Compound	Case	Theory	Remark	d$_{min}$(H_molecule–O_surface) [Å]	Height of the precursor Co atom above the topmost heavy atom of the undisturbed layer [Å]	net QTAIM (Bader) charge of the adsorbed species [e]
methyl-functionalized amorphous SiO$_{2}$ (model of SiOCH) with 2.8 Si-CH$_{3}$/nm² and 1.4 OH/nm²	bis(N,N'-diisopropylacetamidinato)cobalt adsorbed on a full inhibitor layer of (dimethylamino)trimethylsilane (bound by SiMe3(NMe2) + H* → SiC3H9* + C2H7N; 0.7 per nm²), 1.45 nm² surface unit cell	r2SCAN+rVV10	one patch of a glass that a learned potential made; the slab may have a lower form	2.49	1.0	0.01